Computed values

r2SCAN+SOC gives the Ca-Zr-Pd compound CaZr$_{2}$Pd$_{9}$ (P4/mmm) a density of states within about 0.4 eV of the Fermi level of 0.371 states/eV per atom.
PET-OMAD-S (machine-learned potential) gives CdNa$_{2}$SiSe$_{4}$ (I-42m) an energy of formation of -0.8 eV per atom.
PET-OMat-S (machine-learned potential) predicts that the Ta-Mo compound Ta$_{3}$Mo (Pmma) has an energy of formation of -0.1 eV per atom.
PET-OMat-S+D3(BJ) (machine-learned potential) predicts that substitutional Hg on the Ga site (Hg$_{Ga}$) in rhombohedral lanthanum gallate (1 in 6) has a substitution energy of 6.2 eV.
DFT-HSE06 gives substitutional Pt on the Rh site (Pt$_{Rh}$) in C15 Rh$_{2}$La (Fd-3m) (1 in 16) (remark: doubtful) a density of states within about 0.4 eV of the Fermi level of 0.400 states/eV per atom.
v2-sregTM predicts that a neutral Nb vacancy (14-fold site) in Ta4Nb3V (P4/mmm) (32-atom cell) has a density of states within about 0.4 eV of the Fermi level of 1.391 states/eV per atom.
DFT-r2SCAN gives the (10-11) surface of HfMn6Sn6 (P6/mmm) (4.1 Å film) (remark: doubtful) a work function of 4.3 eV.
HSE12s gives a neutral missing Au atom (v$_{Au}$) (next to 1 Au, 1 Cu and 6 Sn) in Co-Au-Cu-Sn compound CoAu$_{2}$CuSn$_{4}$ (P3m1) (32-atom cell) a density of states within about 0.4 eV of the Fermi level of 0.367 states/eV per atom.
PET-OMat-S (machine-learned potential) gives the Mg-Ru-Rh-Sn compound Mg$_{3}$RuRh$_{2}$Sn$_{3}$ (P-62m) an elastic constant C44 of 48.42 GPa, a Poisson's ratio (Hill average) of 0.319, a longitudinal speed of sound in a polycrystal of 4.594 km/s, a transverse speed of sound in a polycrystal of 2.369 km/s and an elastic Debye temperature of 299.5 K.
DFT-r2SCAN gives the (001) face of potassium uranate (K$_{2}$UO$_{4}$) (I4/mmm) (19.8 Å film) an ionization potential of 4.2 eV.
DFT-PBEsol predicts that the (100) face of Zn$_{2}$Cd$_{3}$SeTe$_{4}$ (Imm2) (8.8 Å film) has an ionization potential of 5.2 eV.
r2SCAN-L predicts that substitutional Ta on the Zr site (Ta$_{Zr}$) in zirconium ruthenium carbide (ZrRu$_{3}$C) (Pm-3m) (1 in 8) has a density of states within about 0.4 eV of the Fermi level of 0.348 states/eV per atom.